According to binary-encounter-Bethe (BEB) theory on Hartree-Fock orbitals with an ωB97M-V threshold, gaseous B(SiMe3)Cl2 (name: dichloro(trimethylsilyl)borane) (remark: not checked against measurements) has a total electron-impact ionization cross section at 70 eV of 19.5 Å², a total electron-impact ionization cross section at 100 eV of 18.8 Å², a total electron-impact ionization cross section at 200 eV of 14.6 Å², a total electron-impact ionization cross section at 500 eV of 8.37 Å² and a total electron-impact ionization cross section at 1000 eV of 5.03 Å².